Calculated properties

CdK2Cs2Sb2 [No. 166] was studied in r²SCAN+rVV10, where its Vzz at the Cs nucleus equals 0.025 ×10²¹ V/m², its quadrupole asymmetry parameter for cesium equals 0.00, its absolute value of eQV_zz/h at the cesium nucleus equals 0.0021 MHz, its max. NQR freq. (Cs) equals 0.0004 MHz, its Vzz at the K nucleus equals 2.64 ×10²¹ V/m² and its quadrupole asymmetry parameter for potassium equals 0.00.
Ga4RhCa [No. 51] was studied in DFT-r2SCAN, where its L* (CIELAB colour) equals 82, its colour parameter a* equals -1, its CIELAB yellow-blue coordinate b* equals -1 and its C* equals 2.
Within DFT-r2SCAN, SrAu8Al4 [I4/mmm] is found to have a Vzz at the Sr nucleus of 3.97 ×10²¹ V/m², a quadrupole asymmetry parameter for strontium of 0.00, an absolute value of eQV_zz/h at the strontium nucleus of 29.2 MHz, a max. NQR freq. (Sr) of 4.87 MHz, a Vzz at the Al nucleus of 0.88 ×10²¹ V/m² and a quadrupole asymmetry parameter for aluminum of 0.91.
CdK3O [No. 8] was studied in DFT-HSE06, where its calculated band gap Eg equals 0.00 eV.
Within DFT-r2SCAN, Pt4MnLa2Sb3 [No. 115] is found to have a La 5d electron count per atom (filled states) of 2.2, a DOS-weighted average of E − EF over occupied La 5d states of -2.57 eV, a La 4f electron count per atom (filled states) of 0.2, a DOS-weighted average of E − EF over occupied La 4f states of -2.00 eV, a Mn 3d electron count per atom (filled states) of 5.4 and a DOS-weighted average of E − EF over occupied Mn 3d states of -3.41 eV.
Within r²SCAN+rVV10, Mg2CaSb2 [No. 164] is found to have a CBM effective mass of 0.33 m₀.
Y6Sb3As2Se [No. 12] was studied in r²SCAN+rVV10, where its plasma frequency equals 3.13 eV, its √⟨v_F²⟩ equals 7.38 ×10⁵ m/s, its product of electrical resistivity ρ and carrier mean free path λ equals 37.6 ×10⁻¹⁶ Ω m², its lowest free-carrier plasma energy equals 2.93 eV, its max. plasma freq. equals 3.26 eV and its product of bulk resistivity and mean free path (ρ0λ) along the optimal axis equals 34.3 ×10⁻¹⁶ Ω m².
V3FeRu [C2/m] was studied in DFT-r2SCAN, where its local magnetic moment on Fe equals 2.54 μB and its local magnetic moment on Ru equals 0.24 μB.